r²SCAN (VASP, relaxed, arrangements: 3, force limit: 0.01) gives P hopping along Si⁴⁺-O-Si⁴⁺ in amorphous SiO2, model A (across 28: Si-O-Si 140°) an energy change in the hop of 0.210 eV.
CCSD(T) at the basis limit gives the insertion reaction of Al(SiH3) with the H3Si–OH σ bond a binding energy of the complex of 47.12 kJ/mol, an insertion barrier of 1.06 kJ/mol and a reaction energy of -175.80 kJ/mol.